NbSeSH (space group R3m), 2 + 2 superlattice by rVV10 → elastic stiffness coefficient c44 12.22 GPa, VRH Poisson's ratio 0.257
ordered CsPbAs0.5P0.5 (space group R3m), 1/1 SL by WC (remark: doubtful: it includes the strain energy of another functional's geometry) → formation energy from the elements -0.3 eV/atom
ScSe2 (space group P4/nmm) by PET-OMat-S (machine-learned potential) → formation energy from the elements -1.3 eV/atom
Mg2SnGeO6 (space group C2/m), 1 + 1 superlattice by G0W0+BSE → R at 589 nm 10.55 %, real part of the complex refractive index at 589 nm 1.962
YLuTa2N4 (space group P-3m1), 1 + 1 superlattice by MACE-MPA-0 (machine-learned potential) → Debye temperature Θ_D from the average sound velocity 552.7 K
chalcopyrite ZnSiAs2 by PET-OMAD-S+D3(BJ) (machine-learned potential) → mean atomic volume 21 Å³ per atom
Y3PTe2 (space group P-3m1) by r²SCAN → cell length a 4.188 angstrom, lattice parameter c 10.70 angstrom, crystallographic density D_x 5.650 g/cm3, average nearest-neighbor distance 2.936 angstrom, mean separation ⟨d⟩ between phosphorus and its 6 closest neighbors 2.809 angstrom
Hf3Pt2Ni (space group P21/m) by r²SCAN → mean separation ⟨d⟩ between hafnium and its 7 closest neighbors 2.779 angstrom
CaMg2Se3 (space group P-3m1) by GGA-PBEsol → formation energy from the elements -1.5 eV/atom
SrSbO2Br (space group P2_1/m) by DD-RSH-CAM → calculated band gap 5.3 eV
MgZnC (space group F-43m), 1/1 SL by GW (G0W0@HSE06) → calculated band gap 1.3 eV
Mn2Ir5Rh5 (space group Pmmm), 1/1 SL by BEEF-vdW (remark: doubtful: it includes the strain energy of another functional's geometry) → formation energy from the elements -0.1 eV/atom